crystal	symmetry	system	theory	remark	result
ordered In0.75Ga0.25Bi	P-43m, #215	interstitial Ni atom	r²SCAN+rVV10	for that concentration alone, with the framework broken	Ni–host binding energy for a single guest atom -0.78 eV
ordered Mg0.5Cd0.5O	R-3m, #166	interstitial Ni atom	DFT (r2SCAN)	-	Ni–host binding energy for a single guest atom -4.41 eV; partial atomic volume of a single added Ni atom 20.6 Å3; Ni-induced change in net cell magnetic moment (one atom added) 0.00 μB
Li5As4	C2/m	interstitial Ni	DFT (r2SCAN)	-	Ni–host binding energy for a single guest atom -0.12 eV; partial atomic volume of a single added Ni atom 2.7 Å3; Ni-induced change in net cell magnetic moment (one atom added) 0.00 μB
wurtzite MgTe	P6_3mc, #186	interstitial Ni atom	r²SCAN+rVV10	-	Ni–host binding energy for a single guest atom -1.91 eV; partial atomic volume of a single added Ni atom -1.0 Å3; Ni-induced change in net cell magnetic moment (one atom added) 0.00 μB